1. (101) surface of α-cristobalite SiO₂ with 4.9 Q³ silanols per nm², reaction Ga-O-H* + SiCl4 → Ga-O-SiCl3* + HCl (next cycle's ligand exchange; following O-H* + GaMe3 → O-GaMe2* + CH4 and then O-GaMe2* + H2O → O-GaMe(OH)* + CH4 and then O-GaMe(OH)* + H2O → O-Ga(OH)2* + CH4; the grafted Ga is bonded to one O and one OH of the surface), cell area 1.63 nm²: r2SCAN+rVV10 (remark: the saddle covers only part of the step; the starting surface has a lower form) zero-point energy correction to the activation barrier from the adsorbed state 0.03 eV, zero-point energy correction to the transition-state energy relative to the separated reactants 0.04 eV
2. otherwise H-terminated Ge(110), reaction Si(SiH3)4(g) → Si(SiH3)3* + SiH3* (dissociative adsorption) at two bonded surface atoms (bare Ge and bare Ge), 1.36 nm² supercell: r2SCAN+rVV10 zero-point energy correction to the activation energy from the adsorbed state -0.05 eV, zero-point energy correction to the transition-state energy relative to the separated reactants -0.05 eV, zero-point vibrational energy (ZPVE) correction to the adsorption energy of the reactant before it reacts -0.01 eV, zero-point energy correction to the reaction energy from the separated reactants to the product 0.03 eV
3. Si(111):H with one H per top Si, etch step (*Si)GeBr3 + H(g) → *Si• + GeHBr3(g) (H• breaking the last Ge-Si back bond, from the Ge side), 1.15 nm² supercell: r2SCAN+rVV10 zero-point correction to the activation barrier from the adsorbed state 0.02 eV, zero-point energy correction to the transition-state energy, relative to the separated reactants 0.05 eV
4. otherwise H-passivated C(110) diamond surface, reaction B(CH3)3(g) → B(CH3)2* + CH3* (dissociative adsorption) at two bonded surface atoms (bare C and bare C), 1.07 nm² supercell: r2SCAN+rVV10 zero-point energy correction to the activation energy from the adsorbed state -0.02 eV, zero-point energy correction to the transition-state energy relative to the separated reactants -0.02 eV, zero-point vibrational energy (ZPVE) correction to the adsorption energy of the reactant before it reacts 0.00 eV, zero-point energy correction to the reaction energy from the separated reactants to the product 0.10 eV